At the PBEsol on HSE06 geometries level, a S-vacancy complex (S_Si–v_Si) in Si (charge +1, spin 1/2, about Cs symmetry, nucleus: Si with 3 Si at 2.36 to 2.48 Å, 3.66 Å from the atom with the most spin, mean of 2 alike) shows a net spin on the atom (in its Voronoi cell) of 0.035 electrons.